First-principles data

When a surface Ga atom (bonded to 4 O; 0.7 Å below the adsorbate-free surface's top heavy atom) beside reacted H2 (split into H (on Ga) and H (on O)) on bare (010) β-Ga2O3 (coverage 0.73 × 10¹⁴ cm⁻²) is calculated with HSE06 ΔSCF on r2SCAN+rVV10 geometries (remark: its lab check passed, but had no case like this; the surface is metastable, as it has a lower form; other products may be lower), the Ga 2p3/2 chemical shift referenced to the substrate's own Ga 2p3/2 line is 0.95 eV.
We ran HSE06 ΔSCF on r2SCAN+rVV10 geometries on a Ga atom (in CH5GaN; bonded to N and C, and to 2 N of the surface) of the adsorbed product of the step N-GaMe2* + NH3 → N-GaMe(NH2)* + CH4 (earlier: GaMe3 binds at N-H and loses Me as CH4) on GaN(10-10), with one NH2 on each top Ga and one H on each top N (coverage 1.01 per nm²) (remark: not checked against measurements; the product may have lower forms) and found that its Ga 2p3/2 binding energy shift relative to Ga bonded to 3 C in gas-phase trimethylgallium is -2.01 eV.
When a surface Ga atom (bonded to 3 As, and to Cl of the adsorbate; 0.4 Å below the adsorbate-free surface's top heavy atom) beside intact adsorbed AlMe2Cl on bare GaAs(110) (coverage 0.74 per nm²) is calculated with PBEsol ΔSCF on r2SCAN+rVV10 geometries (remark: its lab check passed, but had no case like this), the Ga 2p3/2 chemical shift referenced to the substrate's own Ga 2p3/2 line is 0.12 eV.
When a Ga atom (in CH3Ga; bonded to C, and to 3 O of the surface) of the adsorbed product of the step O-H* + O-GaMe2* → (O)2GaMe* + CH4 (earlier: GaMe3 binds at O-H and loses Me as CH4) on amorphous InGaZnO4 surface with OH at an areal density of 6.9 nm⁻² (coverage 0.86 × 10¹⁴ cm⁻²) is calculated with PBEsol ΔSCF on r2SCAN+rVV10 geometries (remark: its lab check passed, but had no case like this; one small patch, and a learned potential made the glass; the surface is metastable, as it has a lower form; the product may have lower forms), the Ga 2p3/2 chemical shift referenced to the substrate's own Ga 2p3/2 line is 0.58 eV.